r2SCAN+rVV10 gives a surface Al atom (bonded to 3 N and F; 1.8 Å below the adsorbate-free surface's top heavy atom) beside intact adsorbed pyridine on F/AlN(0001) at θ = 0.75 F per surface Al (surface coverage 1.00 nm⁻²) (remark: the slab has an unscreened polarization field; a bond of the surface opens) a d_min(Al–N) of 1.86 Å, a maximum bond distance r_max(Al–N) of 1.92 Å and a d_Al-F of 1.91 Å.